Computed values

DFT-PBEsol predicts that rock-salt SnTe (space group Fm-3m) has an energy of formation of -0.29 eV per atom. In experiments on SnTe (Fm-3m), the formation enthalpy is -60.7 kJ/mol (298 K).
RPA@r2SCAN predicts that MoPt2-type Pt<sub>2</sub>W has an energy of formation of -0.36 eV per atom.
DFT (r2SCAN) predicts that IrNiTa<sub>2</sub>P<sub>2</sub> (space group Pmn2<sub>1</sub>, #31) (2/2 superlattice) has a density of 13.67 g/cm³, a mean distance to the nearest neighbour of 2.394 Å, a lattice constant a of 3.676 Å, a lattice constant b of 6.233 Å, a lattice constant c of 7.152 Å and a mean distance from Ir to its 12 nearest neighbours of 2.713 Å.
DFT (r2SCAN) predicts that AgRu<sub>4</sub>MoTi<sub>2</sub> (space group P4/mmm, #123) has an energy of formation of -0.24 eV per atom.
AM05 gives α-molybdenum monoboride a calculated band gap of 0.00 eV. As measured, it has a band gap of 0 eV (α, metallic, no gap).
DFT (r2SCAN) gives LiBS<sub>2</sub> (lithium metathioborate) (space group I-42d, #122) a density of 2.309 g/cm³, a mean distance to the nearest neighbour of 2.057 Å, a lattice constant a of 5.361 Å, a lattice constant c of 8.195 Å and a mean distance from S to its 2 nearest neighbours of 1.937 Å.
DFT-PBEsol predicts that Fe2PtPdSi2 (space group P4mm) has a density of states within about 0.4 eV of the Fermi level of 0.675 states/eV per atom, a spin polarisation near the Fermi level of -65.10 %, a largest spin moment on one atom of 1.779 μB, a magnetocrystalline anisotropy (positive for an easy axis) of 0.247 meV/atom, a magnetocrystalline anisotropy per volume (positive for an easy axis) of 3.109 MJ/m³ and an orbital moment of the most magnetic element of 0.045 μB.
optPBE-vdW predicts that Sn2ZnCdTe4 (space group P3m1) (1 + 1 superlattice) has a volume of 37.1 Å³ per atom.
optPBE-vdW gives Ba2H2O2BrCl (space group P3m1) (1 + 1 superlattice) (remark: doubtful) a hole mass (harmonic mean over directions) of 4.977 m_e.
LAK predicts that CaPtSi (space group P4/nmm) has a calculated band gap of 0.00 eV.
WC predicts that Zn<sub>2</sub>SeS (space group P4/mmm, #123) (1/1 superlattice) has a density of states within about 0.4 eV of the Fermi level of 0.314 states/eV per atom.
DFT (r2SCAN) gives SnInAu<sub>2</sub> (space group P-6m2, #187) (1/1 superlattice) a calculated band gap of 0.00 eV.
PET-OMat-S (machine-learned potential) predicts that FeMn<sub>2</sub>Ge<sub>3</sub> (space group Cmmm, #65) has a volume of 14.9 Å³ per atom.
vdW-DF3-opt1 predicts that Pt<sub>2</sub>B (space group P6<sub>3</sub>/mmc, #194) has a volume of 12.7 Å³ per atom.
SevenNet-0 (machine-learned potential) gives SnNi<sub>2</sub>La<sub>2</sub>SiN<sub>2</sub> (space group P2<sub>1</sub>/m, #11) (2/2 superlattice) a bulk modulus of 105 GPa.
GFN1-xTB (tight binding) predicts that zincblende SiGe has a shear modulus (Hill average) of 39.37 GPa, a Young's modulus (Hill average) of 100.8 GPa, an elastic constant C11 of 114.8 GPa, an elastic constant C12 of 57.25 GPa, an elastic constant C44 of 48.58 GPa and a Poisson's ratio (Hill average) of 0.280.